Calculated properties

With r²SCAN, we obtain for the β-ThAs2 (001) surface (terminated by As over Th) a displacement of surface arsenic atoms away from the middle of the slab of 0.07 angstrom.
With r²SCAN, we obtain for the monoclinic SrNb2O6 (001) surface (terminated by 2 O over Sr) a displacement of surface oxygen atoms away from the middle of the slab of 0.06 angstrom.
Calculations on the (10-11) surface of hexagonal Y2O2(CN2) (space group P6_3/mmc, no. 194) (terminated by O over N) with r²SCAN yield a displacement of surface oxygen atoms away from the middle of the slab of 0.35 angstrom.
With r²SCAN, we obtain for the hexagonal BaAl(BO3)F2 (10-12) surface (space group P-62c, no. 190) (terminated by F (out of OF) over O (out of OF) and F) a displacement of surface fluorine atoms away from the middle of the slab of -0.17 angstrom.
Calculations on the (010) surface of Sc3AsSe2 (space group Immm) (ending in Sc3AsSe2 over Sc3AsSe2) with r²SCAN yield a displacement of surface scandium atoms away from the middle of the slab of -0.17 angstrom, a displacement of surface arsenic atoms away from the middle of the slab of 0.14 angstrom and a displacement of surface selenium atoms away from the middle of the slab of 0.19 angstrom.
Calculations on the hexagonal Zr6PdBi2 (10-10) surface (space group P-62m, no. 189) (terminated by Zr over Bi) with r²SCAN yield a displacement of surface zirconium atoms away from the middle of the slab of -0.36 angstrom.
Calculations on the triclinic C12H36AgBiI12N4 (001) surface (space group P-1, no. 2) (terminated by I over I and H) with r2SCAN+rVV10 yield a displacement of surface iodine atoms away from the middle of the slab of -0.17 angstrom.
Calculations on the tetragonal CsAuI3 perovskite (001) surface (terminated by half a plane of Cs over I) with r2SCAN+rVV10 yield a displacement of surface cesium atoms away from the middle of the slab of -0.63 angstrom.
Calculations on the (013) surface of Mg6Ge2Si (space group Immm) (ending in 3 Mg over Ge2Si) with r²SCAN yield a displacement of surface magnesium atoms away from the middle of the slab of -0.18 angstrom.
Calculations on the hexagonal Laves phase TiFe2 (0001) surface (terminated by half a plane of Fe over Ti) with r²SCAN yield a displacement of surface iron atoms away from the middle of the slab of -0.09 angstrom.
Calculations on the orthorhombic Ba3Al2As4 (101) surface (space group Pnma, no. 62) (terminated by 2 Ba over BaAs) with r2SCAN+rVV10 yield a displacement of surface barium atoms away from the middle of the slab of -0.41 angstrom.
Calculations on the monoclinic Bi3SbTe6 (10-2) surface (space group P2_1/m, no. 11) (terminated by Te over Te and SbTe2) with r2SCAN+rVV10 yield a displacement of surface tellurium atoms away from the middle of the slab of 0.15 angstrom.
Calculations on the triclinic SrTi4O8 (001) surface (space group P-1, no. 2) (terminated by half a plane of Sr over 3 O) with r2SCAN+U (remark: The ionisation energy lies outside the usual range, so it may be wrong) yield a displacement of surface strontium atoms away from the middle of the slab of -0.35 angstrom.
With r2SCAN+U, we obtain for the hexagonal perovskite RbNiCl3 (10-10) surface (terminated by Rb over Cl) a displacement of surface rubidium atoms away from the middle of the slab of -0.29 angstrom.
With r²SCAN, we obtain for the (112) surface of Sr2PdZn3Ga4 (space group P-4m2) (ending in ZnGa over Sr2PdZnGa2) a displacement of surface zinc atoms away from the middle of the slab of -0.29 angstrom and a displacement of surface gallium atoms away from the middle of the slab of -0.15 angstrom.
With r²SCAN, we obtain for the orthorhombic Zr3WN6 (010) surface (space group Cmc2_1, no. 36) (terminated by 2 N over N) a displacement of surface nitrogen atoms away from the middle of the slab of -0.29 angstrom.
Calculations on the tetragonal SrRuO4 (101) surface (space group I4_1/a, no. 88) (terminated by O over O, Ru and O) with r²SCAN yield a displacement of surface oxygen atoms away from the middle of the slab of -0.04 angstrom.
Calculations on the monoclinic Ba2LaNbO6 (001) surface (space group C2/m, no. 12) (terminated by half a plane of La over O) with r²SCAN yield a displacement of surface lanthanum atoms away from the middle of the slab of -0.17 angstrom.
With r²SCAN, we obtain for the cation-ordered rocksalt Li3NbO4 (110) surface (terminated by Li2O2 over Li2Nb) a displacement of surface lithium atoms away from the middle of the slab of -0.23 angstrom and a displacement of surface oxygen atoms away from the middle of the slab of -0.04 angstrom.
With r²SCAN, we obtain for the tetragonal InPS4 (001) surface (space group I-4, no. 82) (terminated by half a plane of In over 2 S) a displacement of surface indium atoms away from the middle of the slab of -1.85 angstrom.
Calculations on the rhombohedral GaAlO2 (10-11) surface (space group R-3m, no. 166) (terminated by half a plane of Ga over O) with r²SCAN yield a displacement of surface gallium atoms away from the middle of the slab of 0.33 angstrom.
With r²SCAN, we obtain for the (100) surface of LaSb3O9 (space group Cmcm) (ending in 2 O over LaSb3O5) a displacement of surface oxygen atoms away from the middle of the slab of 0.04 angstrom.
Calculations on the (101) surface of FeCoSn2 (space group P2/m) (ending in half a plane of Sn over half a plane of Fe, half a plane of Sn and 2 Sn) with r²SCAN yield a displacement of surface tin atoms away from the middle of the slab of 0.01 angstrom.
With r²SCAN, we obtain for the (110) surface of CrB-type NbB (space group Cmcm) (ending in Nb over B) a displacement of surface niobium atoms away from the middle of the slab of -0.14 angstrom.